Calculated properties

Calculations on MeNH2 adsorbed on bare Si(100), with buckled dimers (p(2×2)) (not dissociated, surface concentration 0.85E14 cm-2) with r2SCAN+rVV10 yield an E_def,surf of 0.20 eV, a distortion energy of the adsorbate, E_dist,ads of 0.03 eV, a ΔE_int of the deformed adsorbate and slab of -2.15 eV and an adsorption energy contribution from nonlocal vdW correlation of -0.21 eV.

With r2SCAN+rVV10, we obtain for adsorbed WCl₆ on the clean (001) surface of C54-TiSi₂ (not dissociated, surface concentration 0.64E14 cm-2) (remark: the thin slab distorts; the surface is metastable, as it has a lower form; at best metastable, as a reacted form is lower in r2SCAN+rVV10) an E_def,surf of 0.44 eV, a distortion energy of the adsorbate, E_dist,ads of 1.68 eV, a ΔE_int of the deformed adsorbate and slab of -6.48 eV and an adsorption energy contribution from nonlocal vdW correlation of -0.51 eV.

Calculations on Cl2 adsorbed on Ir(111), with a quarter layer of O in fcc hollows (2×2) (coverage 0.98 per nm², intact) with r2SCAN+rVV10 (remark: at best metastable, as a reacted form is lower in r2SCAN+rVV10) yield an E_def,surf of 0.06 eV, a distortion energy of the adsorbate, E_dist,ads of 0.43 eV, a ΔE_int of the deformed adsorbate and slab of -1.59 eV, an adsorption energy contribution from nonlocal vdW correlation of -0.30 eV, a ΔE_ZPE on adsorption of 0.01 eV and a maximum adsorbate vibrational wavenumber (harmonic approximation) of 288 cm^-1.

With r2SCAN+rVV10, we obtain for RuCp2 adsorbed on β-Si3N4(0001) with 6.0 NH2 and 6.0 NH per nm² (coverage 0.67 per nm², intact) an E_def,surf of 0.01 eV, a distortion energy of the adsorbate, E_dist,ads of 0.00 eV, a ΔE_int of the deformed adsorbate and slab of -0.57 eV and an adsorption energy contribution from nonlocal vdW correlation of -0.39 eV.

With r2SCAN+rVV10, we obtain for ZnEt2 adsorbed on TiN(111), with a full layer of NH in the places of the next N (not dissociated, surface concentration 0.68E14 cm-2) (remark: an idealized termination) an E_def,surf of 0.01 eV, a distortion energy of the adsorbate, E_dist,ads of 0.01 eV, a ΔE_int of the deformed adsorbate and slab of -0.62 eV and an adsorption energy contribution from nonlocal vdW correlation of -0.40 eV.

With r2SCAN+rVV10, we obtain for MoO2Cl2 adsorbed on fluorinated anatase TiO2(101), with 5.2 terminal F and 5.2 bridging F per nm² (coverage 0.86 per nm², intact) (remark: at best metastable, as a reacted form is lower in r2SCAN+rVV10) an E_def,surf of 0.03 eV, a distortion energy of the adsorbate, E_dist,ads of 0.02 eV, a ΔE_int of the deformed adsorbate and slab of -0.50 eV, an adsorption energy contribution from nonlocal vdW correlation of -0.28 eV, a ΔE_ZPE on adsorption of 0.02 eV and a maximum adsorbate vibrational wavenumber (harmonic approximation) of 1032 cm^-1.

With r2SCAN+rVV10, we obtain for atomic O adsorbed on Si0.5Ge0.5(100), with OH on each dimer's Si and H on its Ge, on alternate sides of the row (adsorbate density 0.82 nm^-2) (remark: one random arrangement of the alloy; a bond of the surface opens) an E_def,surf of 1.13 eV, a ΔE_int of the deformed adsorbate and slab of -7.87 eV, an adsorption energy contribution from nonlocal vdW correlation of -0.06 eV, a ΔE_ZPE on adsorption of 0.09 eV and a maximum adsorbate vibrational wavenumber (harmonic approximation) of 989 cm^-1.

With r2SCAN+rVV10, we obtain for atomic H adsorbed on AlN(0001), with three F for every four top Al atoms (coverage 1.00 per nm²) (remark: the slab has an unscreened polarization field; a bond of the surface opens) an E_def,surf of 2.34 eV, a ΔE_int of the deformed adsorbate and slab of -3.18 eV, an adsorption energy contribution from nonlocal vdW correlation of -0.01 eV, a ΔE_ZPE on adsorption of 0.31 eV and a maximum adsorbate vibrational wavenumber (harmonic approximation) of 3176 cm^-1.

Calculations on Zr(NMe2)4 adsorbed on Ge(100)-(2×1), with one H on each dimer atom (not dissociated, surface concentration 0.78E14 cm-2) with r2SCAN+rVV10 yield an E_def,surf of 0.01 eV, a distortion energy of the adsorbate, E_dist,ads of 0.03 eV, a ΔE_int of the deformed adsorbate and slab of -0.73 eV and an adsorption energy contribution from nonlocal vdW correlation of -0.55 eV.

With r2SCAN+rVV10, we obtain for SiMe4 adsorbed on fluorinated monoclinic HfO2(-111), with 18.3 F per nm² (not dissociated, surface concentration 0.76E14 cm-2) (remark: the surface is metastable, as it has a lower form; a bond of the surface opens) an E_def,surf of 0.12 eV, a distortion energy of the adsorbate, E_dist,ads of 0.03 eV, a ΔE_int of the deformed adsorbate and slab of -0.58 eV and an adsorption energy contribution from nonlocal vdW correlation of -0.33 eV.

With r2SCAN+rVV10, we obtain for tricarbonyl(1,3-cyclohexadiene)ruthenium adsorbed on bare Cu2O(111) (coverage 0.81 per nm², intact) (remark: a bond of the surface opens) an E_def,surf of 3.04 eV, a distortion energy of the adsorbate, E_dist,ads of 2.44 eV, a ΔE_int of the deformed adsorbate and slab of -7.21 eV and an adsorption energy contribution from nonlocal vdW correlation of -0.80 eV.

Calculations on SiMe3F adsorbed on bare α-Al2O3(0001) (not dissociated, surface concentration 0.73E14 cm-2) with r2SCAN+rVV10 (remark: at best metastable, as a reacted form is lower in r2SCAN+rVV10) yield an E_def,surf of 0.26 eV, a distortion energy of the adsorbate, E_dist,ads of 0.15 eV, a ΔE_int of the deformed adsorbate and slab of -1.80 eV and an adsorption energy contribution from nonlocal vdW correlation of -0.32 eV.

With r2SCAN+rVV10, we obtain for O₃/c-TaN(100), clean surface, distorted (not dissociated, surface concentration 0.65E14 cm-2) (remark: the thin slab distorts; the surface is metastable, as it has a lower form; at best metastable, as a reacted form is lower in r2SCAN+rVV10) an E_def,surf of 0.83 eV, a distortion energy of the adsorbate, E_dist,ads of 1.45 eV, a ΔE_int of the deformed adsorbate and slab of -8.36 eV, an adsorption energy contribution from nonlocal vdW correlation of -0.19 eV, a ΔE_ZPE on adsorption of 0.03 eV and a maximum adsorbate vibrational wavenumber (harmonic approximation) of 825 cm^-1.

Calculations on O₂ adsorbed on the α-cristobalite SiO₂ (101) surface with 2.4 OSiMe3 nm⁻² and 2.4 OH nm⁻² (not dissociated, surface concentration 0.61E14 cm-2) with r2SCAN+rVV10 (remark: one of several forms of this termination; at best metastable, as a reacted form is lower in r2SCAN+rVV10) yield an E_def,surf of 0.00 eV, a distortion energy of the adsorbate, E_dist,ads of 0.00 eV, a ΔE_int of the deformed adsorbate and slab of -0.21 eV, an adsorption energy contribution from nonlocal vdW correlation of -0.13 eV, a ΔE_ZPE on adsorption of 0.02 eV and a maximum adsorbate vibrational wavenumber (harmonic approximation) of 1622 cm^-1.

With r2SCAN+rVV10, we obtain for atomic H adsorbed on bare tetragonal W2N(001), of the β-Mo2N type (adsorbate density 0.68 nm^-2) (remark: the surface is metastable, as it has a lower form) an E_def,surf of 0.24 eV, a ΔE_int of the deformed adsorbate and slab of -3.31 eV, an adsorption energy contribution from nonlocal vdW correlation of -0.02 eV, a ΔE_ZPE on adsorption of 0.19 eV and a maximum adsorbate vibrational wavenumber (harmonic approximation) of 1862 cm^-1.

Calculations on SiH2(NEt2)2 adsorbed on bare bixbyite Y2O3(111) (not dissociated, surface concentration 0.52E14 cm-2) with r2SCAN+rVV10 yield an E_def,surf of 0.48 eV, a distortion energy of the adsorbate, E_dist,ads of 2.00 eV, a ΔE_int of the deformed adsorbate and slab of -4.86 eV and an adsorption energy contribution from nonlocal vdW correlation of -0.76 eV.